Within DFT-HSE06, Pd2GeSi(110) surface in No. 99 (t_film = 9.6 Å) (remark: doubtful) is found to have a work function of 4.72 eV.